Simulation summary

transition-state theory on rev-vdW-DF2//r²SCAN+rVV10 run on clean (111) surface of copper, reaction Ru(EtCp)2 → C14H17Ru* + H* (by C-H scission; Ru(EtCp)2 = bis(ethylcyclopentadienyl)ruthenium) at a full inhibitor layer of thiophene (bound by thiophene → C4H3S* + ½ H2; 4.7 per nm²), less one molecule per cell,, at a gas pressure of 10 Pa, in a 1.48 nm² simulation cell (remark: not checked against measurements; with estimated vibrations) finished: Arrhenius activation energy at 250 °C, relative to the adsorbed state = 1.75 eV, common logarithm of the forward reaction rate coefficient (per second, from the adsorbed state) at 250 °C = -3.0, log10 of the rate constant of the reverse reaction in s⁻¹ at 250 °C = 6.4, log10 of the reactive sticking coefficient at 250 °C = -14.4
transition-state theory on optB88-vdW//r²SCAN+rVV10 run on bare TiN(100) surface, reaction Ru(tmm)(CO)3 → Ru(tmm)(CO)2* + CO* (Ru(tmm)(CO)3 = tricarbonyl(trimethylenemethane)ruthenium) at a full inhibitor layer of CF3C2H4SH (bound by CF3C2H4SH → C3H4SF3* + ½ H2; 5.6 per nm²), less one molecule per cell,, at a gas pressure of 10 Pa, in a 1.78 nm² simulation cell (remark: not checked against measurements; a structure isn't fully relaxed; from a constrained structure, not a true saddle; its electronic state is in doubt; with estimated vibrations) finished: Arrhenius activation energy at 250 °C, relative to the adsorbed state = 3.19 eV, common logarithm of the forward reaction rate coefficient (per second, from the adsorbed state) at 250 °C = -19.5
transition-state theory on rev-vdW-DF2//r²SCAN+rVV10 run on non-crystalline Si3N4 with 4.3 surface NH2 and 4.3 surface NH per square nanometer, reaction [C8H17O3P]H* + HfCl4 → [C8H17O3P]HfCl3* + HCl at a full inhibitor layer of octylphosphonic acid (bound by OctPO3H2 + NH2* → PC8H18O3* + NH3; 4.3 per nm²), less one molecule per cell,, at a gas pressure of 10 Pa, in a 1.16 nm² simulation cell (remark: not checked against measurements; from a constrained structure, not a true saddle; its edge-sharing tetrahedra may be unusually reactive; one patch of a glass that a learned potential made; the reference layer relaxed to a lower form; the slab has a lower form; the top may be a constrained point on the way into the layer; with estimated vibrations) finished: Arrhenius activation energy at 250 °C, relative to the adsorbed state = 0.31 eV, common logarithm of the forward reaction rate coefficient (per second, from the adsorbed state) at 250 °C = 9.1, log10 of the reactive sticking coefficient at 250 °C = -5.4
transition-state theory on optB88-vdW//r²SCAN+rVV10 run on clean (111) surface of platinum, reaction Hf(NMe2)4 → C8H23HfN4* + H* (by C-H scission; Hf(NMe2)4 = tetrakis(dimethylamido)hafnium) at a full inhibitor layer of acetic acid (bound by AcOH → C2H3O2* + ½ H2; 7.2 per nm²), at a gas pressure of 10 Pa, in a 1.67 nm² simulation cell (remark: not checked against measurements; an inhibitor lifts off the surface, over an unknown barrier; an unconfirmed saddle; includes a rearrangement of the surface; the inhibitors move aside, over an unknown barrier; with estimated vibrations) finished: Arrhenius activation energy at 250 °C, relative to the adsorbed state = 0.65 eV, common logarithm of the forward reaction rate coefficient (per second, from the adsorbed state) at 250 °C = 3.0, log10 of the reactive sticking coefficient at 250 °C = -10.2
transition-state theory on optB88-vdW//r²SCAN+rVV10 run on wurtzite-structure (B4) CoO(0001) with 5.7 bridging OH per nm², standing in for the native oxide of cobalt, reaction [C2H5O]* + Hf(NMe2)4 → NMe2* + [C2H5O]Hf(NMe2)3 (Hf(NMe2)4 = tetrakis(dimethylamido)hafnium) at a full inhibitor layer of ethanol (bound by EtOH + OH* → C2H5O* + H2O; 5.7 per nm²), at a gas pressure of 10 Pa, in a 1.40 nm² simulation cell (remark: not checked against measurements; an unconfirmed saddle; this method nearly closes the oxide's gap; with estimated vibrations) finished: Arrhenius activation energy at 250 °C, relative to the adsorbed state = 2.12 eV, common logarithm of the forward reaction rate coefficient (per second, from the adsorbed state) at 250 °C = -10.6, log10 of the reactive sticking coefficient at 250 °C = -22.3
transition-state theory on ωB97M-V//r²SCAN+rVV10 run on amorphous HfO2 with 6.7 OH per nm², reaction [C3H7O]* + Hf(NMe2)4 → NMe2* + [C3H7O]Hf(NMe2)3 (Hf(NMe2)4 = tetrakis(dimethylamido)hafnium) at a full inhibitor layer of isopropanol (bound by iPrOH + OH* → C3H7O* + H2O; 5.0 per nm²), 1.19 nm² cell, gas at 10 Pa (remark: not checked against measurements; from a constrained structure, not a true saddle; one patch of a glass that a learned potential made; the top may be a constrained point on the way into the layer; with estimated vibrations) finished: Arrhenius activation energy at 250 °C, relative to the adsorbed state = 2.53 eV, common logarithm of the forward reaction rate coefficient (per second, from the adsorbed state) at 250 °C = -16.8, log10 of the rate constant of the reverse reaction in s⁻¹ at 250 °C = -4.4, log10 of the reactive sticking coefficient at 250 °C = -28.8
transition-state theory on optB88-vdW//r²SCAN+rVV10 run on clean (0001) surface of ruthenium, reaction C4H7O2* + H2O → nPrCOOH + OH* at a full inhibitor layer of butanoic acid (bound by nPrCOOH → C4H7O2* + ½ H2; 6.3 per nm²), at a gas pressure of 10 Pa, in a 1.57 nm² simulation cell (remark: r2SCAN+rVV10 missed its lab check on layers' densities and losses; includes a rearrangement of the surface; the saddle may be that of another motion) finished: Arrhenius activation energy at 250 °C, relative to the adsorbed state = 1.13 eV, common logarithm of the forward reaction rate coefficient (per second, from the adsorbed state) at 250 °C = 2.4
transition-state theory on ωB97M-V//r²SCAN+rVV10 run on a-SiO2 in the dried state (surface concentration of free OH: 1.4/nm²) with Si sites that are strained and exposed, reaction Ru(EtCp)2 → RuC14H17* + H* (Ru(EtCp)2 = bis(ethylcyclopentadienyl)ruthenium) at a full inhibitor layer of aniline (bound by aniline → C6H6N* + H*; 1.4 per nm²), less one molecule per cell,, at a gas pressure of 10 Pa, in a 1.45 nm² simulation cell (remark: not checked against measurements; an unconfirmed saddle; crowded by its periodic images; one patch of a glass that a learned potential made; the slab has a lower form; with estimated vibrations) finished: Arrhenius activation energy at 250 °C, relative to the adsorbed state = 0.95 eV, common logarithm of the forward reaction rate coefficient (per second, from the adsorbed state) at 250 °C = 1.9
transition-state theory on optB88-vdW//r²SCAN+rVV10 run on OH-functionalized 4H-SiC(0001) with one group on each top-layer Si atom, reaction O-H* + Hf(MeCp)2Me(OMe) → O-Hf(MeCp)2(OMe)* + CH4 (Hf(MeCp)2Me(OMe) = methoxo(methyl)bis(methylcyclopentadienyl)hafnium), at a gas pressure of 10 Pa, in a 0.98 nm² simulation cell (remark: r2SCAN+rVV10 missed its lab check on sticking probabilities; on the hexagonally stacked one of this polytype's two terraces; the saddle may be that of another motion) finished: Arrhenius activation energy at 250 °C, relative to the adsorbed state = 1.14 eV, common logarithm of the forward reaction rate coefficient (per second, from the adsorbed state) at 250 °C = -0.6, log10 of the rate constant of the reverse reaction in s⁻¹ at 250 °C = -4.6, log10 of the reactive sticking coefficient at 250 °C = -10.5
transition-state theory on optB88-vdW//r²SCAN+rVV10 run on bare W(110), reaction SiH(NMe2)3 → Si(NMe2)3* + H* (SiH(NMe2)3 = tris(dimethylamino)silane) at a full inhibitor layer of aniline (bound by aniline → C6H6N* + ½ H2; 2.7 per nm²), 1.48 nm² cell, gas at 10 Pa (remark: not checked against measurements; with estimated vibrations) finished: Arrhenius activation energy at 250 °C, relative to the adsorbed state = 1.75 eV, common logarithm of the forward reaction rate coefficient (per second, from the adsorbed state) at 250 °C = -6.5, log10 of the rate constant of the reverse reaction in s⁻¹ at 250 °C = -4.2, log10 of the reactive sticking coefficient at 250 °C = -16.4
transition-state theory on rev-vdW-DF2//r²SCAN+rVV10 run on hydroxylated hexagonal La2O3(0001), with 10.0 OH per nm², reaction O-H* + HfCl4 → O-HfCl3* + HCl at a full inhibitor layer of aniline (bound by aniline + OH* → C6H6N* + H2O; 3.3 per nm²), less one molecule per cell,, 1.20 nm² cell, gas at 10 Pa (remark: not checked against measurements; from a constrained structure, not a true saddle; the slab has a lower form; the surface has many forms, and lower ones may exist; the true top may be higher; with estimated vibrations) finished: Arrhenius activation energy at 250 °C, relative to the adsorbed state = 0.60 eV, common logarithm of the forward reaction rate coefficient (per second, from the adsorbed state) at 250 °C = 9.2, log10 of the reactive sticking coefficient at 250 °C = 0.0
transition-state theory on r²SCAN+rVV10 run on bare TiSi2 (C54) (001), reaction C4H7O* + H2O → butanal + OH* at a full inhibitor layer of butanal (bound by butanal → C4H7O* + H*; 3.8 per nm²), at a gas pressure of 10 Pa, in a 1.57 nm² simulation cell (remark: this method missed its lab check on layers' densities and losses; the saddle covers only part of the step; the slab has a lower form) finished: Arrhenius activation energy at 250 °C, relative to the adsorbed state = 0.04 eV, log₁₀ of the Arrhenius prefactor for the surface reaction starting from the adsorbed state, in s⁻¹, at 250 °C = 10.9, common logarithm of the forward reaction rate coefficient (per second, from the adsorbed state) at 250 °C = 10.6, log10 of the rate constant of the reverse reaction in s⁻¹ at 250 °C = 6.2, log10 of the reactive sticking coefficient at 250 °C = -0.8
transition-state theory on r²SCAN+rVV10 run on Ru(0001) surface covered by disordered RuO2 with 3.8 OH/nm² (Ru native-oxide model), reaction O-H* + Hf(NMe2)4 → O-Hf(NMe2)3* + HNMe2 (Hf(NMe2)4 = tetrakis(dimethylamido)hafnium) at a full inhibitor layer of 3-hexyne (bound by hexyne → C6H10*; 0.6 per nm²), at a gas pressure of 10 Pa, in a 1.57 nm² simulation cell (remark: not checked against measurements; an unconfirmed saddle; one patch of a glass that a learned potential made; with estimated vibrations) finished: Arrhenius activation energy at 250 °C, relative to the adsorbed state = 0.62 eV, log₁₀ of the Arrhenius prefactor for the surface reaction starting from the adsorbed state, in s⁻¹, at 250 °C = 13.1, common logarithm of the forward reaction rate coefficient (per second, from the adsorbed state) at 250 °C = 7.1, log10 of the rate constant of the reverse reaction in s⁻¹ at 250 °C = 4.4, log10 of the reactive sticking coefficient at 250 °C = 0.0
transition-state theory on r²SCAN+rVV10 run on amorphous MoO3 with 4.1 OH per nm² (a model of molybdenum's native oxide), carrying the product of O-H* + MoO2(acac)2 → O-MoO2(acac)* + Hacac, reaction MoO2(acac)* + H2 → MoHO2* + Hacac, at a gas pressure of 10 Pa, in a 1.46 nm² simulation cell (remark: not checked against measurements; from a constrained structure, not a true saddle; one patch of a glass that a learned potential made; the precursor's own reaction is doubtful; with estimated vibrations) finished: Arrhenius activation energy at 250 °C, relative to the adsorbed state = 1.44 eV, log₁₀ of the Arrhenius prefactor for the surface reaction starting from the adsorbed state, in s⁻¹, at 250 °C = 11.3, common logarithm of the forward reaction rate coefficient (per second, from the adsorbed state) at 250 °C = -2.7, log10 of the reactive sticking coefficient at 250 °C = -18.0
transition-state theory on HSE06-D3(BJ)//r²SCAN+rVV10 run on Cu2O(100) with 5.6 bridging OH per nm² (a model of copper's native oxide), carrying the product of Mo(cht)(CO)3 → Mo(cht)(CO)2* + CO, reaction Mo(cht)(CO)2* + H2 → Mo(cht)(CO)2(H2) (which leaves the surface), at a gas pressure of 10 Pa, in a 1.43 nm² simulation cell (remark: not checked against measurements; the reference surface relaxed to a lower form) finished: Arrhenius activation energy at 250 °C, relative to the adsorbed state = 0.90 eV, common logarithm of the forward reaction rate coefficient (per second, from the adsorbed state) at 250 °C = 2.9, log10 of the rate constant of the reverse reaction in s⁻¹ at 250 °C = 8.3, Arrhenius activation energy for desorption of the gaseous product at 250 °C = 0.82 eV, decadic logarithm of the rate constant for release of the gaseous product from the surface in s⁻¹ at 250 °C = 9.7, log10 of the reactive sticking coefficient at 250 °C = -9.4
transition-state theory on ωB97M-V//r²SCAN+rVV10 run on H-terminated Si(110) (one H per top-layer Si atom), reaction Ge2H6 → GeH2(GeH3)* + H* (opening one of the surface's Si-Si bonds), at a gas pressure of 10 Pa, in a 1.25 nm² simulation cell (remark: r2SCAN+rVV10 missed its lab check on sticking probabilities; a higher saddle may lie on the way; other bonds change too) finished: Arrhenius activation energy at 250 °C, relative to the adsorbed state = 2.65 eV, common logarithm of the forward reaction rate coefficient (per second, from the adsorbed state) at 250 °C = -13.6, log10 of the rate constant of the reverse reaction in s⁻¹ at 250 °C = -4.8, base-10 logarithm of the per-site forward rate in s⁻¹ at 250 °C, assuming no reverse reaction = -22.6
transition-state theory on optB88-vdW//r²SCAN+rVV10 run on Mo(110)-(2×1)-O (0.5 ML, threefold hollow sites), reaction MoO2Cl2 → MoOCl2* + O* at a full inhibitor layer of butanethiol (bound by BuSH → C4H9S* + ½ H2; 5.0 per nm²), less one molecule per cell,, at a gas pressure of 10 Pa, in a 1.82 nm² simulation cell (remark: not checked against measurements; from a constrained structure, not a true saddle; the inhibitors move aside, over an unknown barrier; the reference layer relaxed to a lower form; the top may be a constrained point on the way into the layer; with estimated vibrations) finished: Arrhenius activation energy at 400 °C, relative to the adsorbed state = 0.77 eV, common logarithm of the forward reaction rate coefficient (per second, from the adsorbed state) at 400 °C = 6.1, log10 of the rate constant of the reverse reaction in s⁻¹ at 400 °C = 2.8, base-10 logarithm of the per-site forward rate in s⁻¹ at 400 °C, assuming no reverse reaction = -1.7
transition-state theory on optB88-vdW//r²SCAN+rVV10 run on amorphous Al2O3 surface bearing 7.2 OH groups per nm², reaction O-H* + MoO2Cl2 → O-MoO2Cl* + HCl at a full inhibitor layer of (dimethylamino)dimethyl(3,3,3-trifluoropropyl)silane (bound by SiMe2(C2H4CF3)(NMe2) + H* → SiC5H10F3* + C2H7N; 1.8 per nm²), at a gas pressure of 10 Pa, in a 1.11 nm² simulation cell (remark: not checked against measurements; from a constrained structure, not a true saddle; one patch of a glass that a learned potential made; the slab has a lower form; with estimated vibrations) finished: Arrhenius activation energy at 400 °C, relative to the adsorbed state = 0.89 eV, common logarithm of the forward reaction rate coefficient (per second, from the adsorbed state) at 400 °C = 3.9, log10 of the reactive sticking coefficient at 400 °C = -9.4
transition-state theory on HSE06-D3(BJ)//r²SCAN+rVV10 run on amorphous WO3 with 4.1 OH per nm² (a model of tungsten's native oxide), reaction O-H* + HfCl4 → O-HfCl3* + HCl at a full inhibitor layer of 3-hexyne (bound by hexyne + H* → C6H11*; 2.7 per nm²), 1.46 nm² cell, gas at 10 Pa (remark: not checked against measurements; from a constrained structure, not a true saddle; one patch of a glass that a learned potential made; the products lie above the transition state; with estimated vibrations) finished: Arrhenius activation energy at 250 °C, relative to the adsorbed state = 1.20 eV, common logarithm of the forward reaction rate coefficient (per second, from the adsorbed state) at 250 °C = 1.5, log10 of the reactive sticking coefficient at 250 °C = -10.8
transition-state theory on r²SCAN+rVV10 run on uncovered cubic TaN(100) in a distorted form, reaction MoCl5 → MoCl4* + Cl* at a full inhibitor layer of (dimethylamino)trimethylsilane (bound by SiMe3(NMe2) → SiC5H14N* + ½ H2; 1.9 per nm²), less one molecule per cell,, at a gas pressure of 10 Pa, in a 1.54 nm² simulation cell (remark: not checked against measurements; its electronic state is in doubt; the ideal slab's distortion is peculiar to this cell; with estimated vibrations) finished: Arrhenius activation energy at 400 °C, relative to the adsorbed state = 0.79 eV, log₁₀ of the Arrhenius prefactor for the surface reaction starting from the adsorbed state, in s⁻¹, at 400 °C = 13.2, common logarithm of the forward reaction rate coefficient (per second, from the adsorbed state) at 400 °C = 7.3, log10 of the rate constant of the reverse reaction in s⁻¹ at 400 °C = 6.3, base-10 logarithm of the per-site forward rate in s⁻¹ at 400 °C, assuming no reverse reaction = 4.1
transition-state theory on optB88-vdW//r²SCAN+rVV10 run on clean (111) surface of iridium, reaction HfCp(NMe2)3 → C11H22HfN3* + H* (by C-H scission; HfCp(NMe2)3 = (cyclopentadienyl)tris(dimethylamido)hafnium), at a gas pressure of 10 Pa, in a 1.02 nm² simulation cell (remark: r2SCAN+rVV10 missed its lab check on sticking probabilities; crowded by its periodic images; the adsorbed molecule has a nearly broken bond) finished: Arrhenius activation energy at 250 °C, relative to the adsorbed state = 0.93 eV, common logarithm of the forward reaction rate coefficient (per second, from the adsorbed state) at 250 °C = 4.4